Simulation summary

Fe2Rh6AlGa3 (I4mm) by hybrid DFT (HSE06) => density of states N(E) averaged over approximately EF ± 0.4 eV 0.279 states/eV per atom, spin polarization around the Fermi energy -30.28 %, maximum site-projected spin moment 3.720 μB, ΔH_mix relative to FeRh3Al2 (P4/mmm) and FeRh3Ga2 (P4/mmm) 0.191 meV/atom
fluorite-type Sn2Pt (Fm-3m) by HISS+SOC (remark: doubtful) => density of states N(E) averaged over approximately EF ± 0.4 eV 0.336 states/eV per atom
GaAlW2S8 (Cm) by vdW-DF3-opt2 => density of states N(E) averaged over approximately EF ± 0.4 eV 0.190 states/eV per atom, ΔH_mix relative to WAlS4 (C2/m) and WGaS4 (C2/m) 0.824 meV/atom
IrCoRu2Mo2Si6 (Fmm2), +2.4% shear strain between [010] and [001] by optB86b-vdW => density of states N(E) averaged over approximately EF ± 0.4 eV 0.445 states/eV per atom
Sn3WS6Te2 (P3m1) by DFT (PBEsol) => density of states N(E) averaged over approximately EF ± 0.4 eV 0.216 states/eV per atom
ZrCo2Al (I4/mmm) by DFT-LDA => density of states N(E) averaged over approximately EF ± 0.4 eV 0.731 states/eV per atom, spin polarization around the Fermi energy 13.42 %, maximum site-projected spin moment 0.404 μB
Pt2FeHf (P4/mmm) by rev-vdW-DF2 => density of states N(E) averaged over approximately EF ± 0.4 eV 0.619 states/eV per atom, spin polarization around the Fermi energy -83.30 %, maximum site-projected spin moment 2.089 μB
AlIn2N2P (P3m1) by r2SCAN+SOC => density of states N(E) averaged over approximately EF ± 0.4 eV 0.050 states/eV per atom
FrPtF6 (R-3m) by DFT (PBEsol) => density of states N(E) averaged over approximately EF ± 0.4 eV 0.984 states/eV per atom
In2Au5Ag (I4/mmm) by DFT (r2SCAN) => density of states N(E) averaged over approximately EF ± 0.4 eV 0.290 states/eV per atom, highest Gamma-point phonon wavenumber of the calculated cell 145.1 cm-1
VRhZn (P4/nmm) by r2SCAN+D3(BJ)-ATM => density of states N(E) averaged over approximately EF ± 0.4 eV 0.612 states/eV per atom
Rh5WMo2 (Amm2) by r2SCAN+SOC => density of states N(E) averaged over approximately EF ± 0.4 eV 0.742 states/eV per atom, ΔH_mix relative to Mo3Rh5 (Amm2) and W3Rh5 (Amm2) -5.649 meV/atom